Simulation summary

Within r2SCAN+rVV10, LiInTe2 (space group R-3m) is found to have a shear modulus of 24 GPa and a Young's modulus of 59 GPa.
BaNdAgTe3 (space group Cmcm) was studied in r2SCAN+rVV10, where its volume equals 33.2 Å³/atom.
Ti6CuGa (space group Pm-3) was studied in r²SCAN, where its volume equals 15.7 Å³/atom.
Within r²SCAN, the (103) facet of SmMoMnGe2 (space group P4/nmm) is found to have a surface energy of 1.12 J/m2.
Within DD-r2SCANH, beta-sodium azide is found to have an excess of the least direct gap over the band gap by DD-r2SCANH of 0.51 eV.
Na8GeO3N2 (space group P1) was studied in HSE06, where its theoretical band gap equals 1.54 eV.
Cs3Fe3Ru4O16 (space group P-43m) was studied in r2SCAN+U, where its formation energy equals -1.50 eV/atom.
Within r²SCAN, Y2ZnGeO6 (space group P-1) is found to have a volume of 13.5 Å³/atom.